With r2SCAN, we obtain for Ta4CN (C2/m) a volume of 13.6 A^3/atom.